First-principles data

According to PET-OMat-S (machine-learned potential), Na2HPO4 (P2_1, monoclinic) (+0.5% uniaxial strain along [010]) has a V/N of 11.9 A^3/atom. According to PBE+D3(BJ), ordered Mg0.5Cd0.5Te (R3m, rhombohedral) has a V/N of 34.1 A^3/atom.